DFT results

Within r2SCAN on r2SCAN+rVV10 geometries, a surface Co atom (bonded to 7 Si, and to Al of the adsorbate; 0.5 Å below the adsorbate-free surface's top heavy atom) beside reacted AlMeCl2 (split into AlCl2 (on Co) and CH3 (on Si)) on bare CoSi2(111) slab whose topmost trilayer is Si–Co–Si (θ = 0.91 nm⁻²) (remark: other products may be lower) is found to have a net Bader charge of the cobalt atom in the ground state of -1.51 e and a Co Bader charge (core-hole state, incl. hole charge) of -1.12 e.